1. orthorhombic Hf0.5Zr0.5O2(100) film on an amorphous SiO2 substrate, O atom (bonded to 1 Si at 1.62 Å, 1 Zr at 2.17 Å and 1 Hf at 2.45 Å; 2.9 Å from the defect's centre; 0.2 Å into the amorphous SiO2 from the interface) at an O vacancy with added Cl (charge +1; 0.6 Å into the orthorhombic Hf0.5Zr0.5O2 from the interface) in a stack: HSE06 (remark: one small model of the interface; the alloy is an ordered stand-in) ground-state IAO charge of O -0.87 e
2. amorphous SiO2 on amorphous InGaZnO4 (model 2), O atom (bonded to 2 Ga at 1.96 to 2.09 Å, 1 Zn at 1.98 Å and 1 In at 2.08 Å; 2.5 Å from the defect's centre; 3.4 Å into the amorphous InGaZnO4 from the interface) at an O vacancy with 2 N in place of 2 O beside it (charge 0; 2.6 Å into the amorphous InGaZnO4 from the interface) in a stack: HSE06 (remark: one small model of the interface; includes a wider rearrangement of the stack; atoms move off their sites) ground-state IAO charge of O -0.90 e
3. SiO2 on Si(110), added O atom (bonded to 2 Si at 1.61 to 1.62 Å with an angle of 160°; 7.9 Å into the Si from the interface) at interstitial O (charge 0; 7.9 Å into the Si from the interface) in a stack: HSE06 (remark: one small model of the interface) ground-state IAO charge of O -0.92 e